Q: What does PBEsol give for KAgO2 (C2/c)?
A: The energy relative to the Pmmm structure is -1.00 meV/atom.